HSE06 + SOC predicts that electrons as charge carriers in Sn₃Ba₄O₁₀ (space group I4/mmm) has a Seebeck coefficient at 600 K (doping 1e+18 per cm³) of -457 μV/K, a Seebeck coefficient at 600 K (doping 1e+19 per cm³) of -263 μV/K and a Seebeck coefficient at 600 K (doping 1e+20 per cm³) of -95 μV/K.
r²SCAN + SOC gives electrons in Zn4Te3Se (space group P-43m) a Seebeck coefficient at 600 K (doping 1e+18 per cm³) of -413 μV/K, a Seebeck coefficient at 600 K (doping 1e+19 per cm³) of -227 μV/K and a Seebeck coefficient at 600 K (doping 1e+20 per cm³) of -85 μV/K.
HSE06 + SOC predicts that positive charge carriers (holes) in Zr₂CaSrO₆ (space group Cmmm) has a Seebeck coefficient at 600 K (doping 1e+18 per cm³) of 745 μV/K, a Seebeck coefficient at 600 K (doping 1e+19 per cm³) of 547 μV/K, a Seebeck coefficient at 600 K (doping 1e+20 per cm³) of 354 μV/K and a Seebeck coefficient at 600 K (doping 1e+21 per cm³) of 187 μV/K.
r²SCAN + SOC gives electrons as charge carriers in dipotassium pentafluoroaluminate (K₂AlF₅) (space group P4/mmm) a Seebeck coefficient at 600 K (doping 1e+18 per cm³) of -527 μV/K, a Seebeck coefficient at 600 K (doping 1e+19 per cm³) of -331 μV/K and a Seebeck coefficient at 600 K (doping 1e+20 per cm³) of -149 μV/K.
r²SCAN + SOC gives positive charge carriers (holes) in Al₂Zn₃Se₆ (space group R3) a Seebeck coefficient at 600 K (doping 1e+18 per cm³) of 655 μV/K, a Seebeck coefficient at 600 K (doping 1e+19 per cm³) of 457 μV/K, a Seebeck coefficient at 600 K (doping 1e+20 per cm³) of 264 μV/K and a Seebeck coefficient at 600 K (doping 1e+21 per cm³) of 104 μV/K.
HSE06 + SOC predicts that electrons as charge carriers in ilmenite-type sodium metabismuthate has a Seebeck coefficient at 600 K (doping 1e+18 per cm³) of -466 μV/K, a Seebeck coefficient at 600 K (doping 1e+19 per cm³) of -272 μV/K and a Seebeck coefficient at 600 K (doping 1e+20 per cm³) of -107 μV/K.
HSE06 + SOC gives holes in CaMgP2Se6 (space group R3) a Seebeck coefficient at 600 K (doping 1e+18 per cm³) of 736 μV/K, a Seebeck coefficient at 600 K (doping 1e+19 per cm³) of 537 μV/K, a Seebeck coefficient at 600 K (doping 1e+20 per cm³) of 340 μV/K and a Seebeck coefficient at 600 K (doping 1e+21 per cm³) of 150 μV/K.
HSE06 + SOC gives positive charge carriers (holes) in BiRbCs₂F₆ (space group Fm3̄m) a Seebeck coefficient at 600 K (doping 1e+18 per cm³) of 747 μV/K, a Seebeck coefficient at 600 K (doping 1e+19 per cm³) of 549 μV/K, a Seebeck coefficient at 600 K (doping 1e+20 per cm³) of 351 μV/K and a Seebeck coefficient at 600 K (doping 1e+21 per cm³) of 152 μV/K.